Calculated properties

* Ge(100)-(2×1), with one OH and one H on each dimer, and every OH on the same side of the row, etch step (*Ge)2(*GeH)Ge(OH) + HCl(g) → (*Ge)(*GeH)GeCl(OH) + *GeH (HCl breaking the Ge-Ge back bond), at the Ge that starts bonded to O at 1.80, Ge at 2.44, Ge at 2.45 and Ge at 2.52 Å, whose 2.45 Å bond breaks, 1.28 nm² cell: r2SCAN+rVV10 (remark: the saddle covers only a later part of the step) out-of-plane dipole change per cell at the transition state (relative to the surface before reaction, positive outwards) -0.04 e Å, Hirshfeld charge of the reacting Cl in the TS -0.15 e, Hirshfeld charge of the reacting H in the TS 0.02 e
* Si(110) with all other surface sites terminated by H, reaction AsH2* + H* → AsH* + H2(g) (elimination from an adsorbed fragment; the group's H leaves with the other site's H) at two bonded surface atoms (Ge-AsH2 and Ge-H), 1.25 nm² cell: r2SCAN+rVV10 (remark: the path's product lies well above the lowest) Δμ_z per cell (z outward, surface after the step minus surface before, any gaseous product removed) -0.06 e Å